First-principles data

Formula, Space group, System, Functional, Computed bandgap [eV]
ordered In0.2Al0.8As0.4Sb0.6 (010) surface, Cm, 6.4 Å thick layer, HSE12, 0.96
MnCo2Al, -, "(110) film, about 10 Å thick, with Sn for the outermost Al", DFT-HSE06, 0.00
MgAl2S2Se2, P1, -, DFT-r2SCAN, 3.49
Fe3CoNi2Ge3, Amm2, -, r2SCAN+rVV10, 0.00
SrO2, C2/c, "(010) surface, 5.7 Å film", DFT-HSE06, 2.47
IrRhP4, Pc, -, evGW0@r2SCAN, 1.17
Au5In (110) surface, P2/m, 8.5 Å thick layer, DFT-HSE06, 0.00
NiTaO4, I41md, "(110) surface, 4.6 Å film", N12-SX, 3.09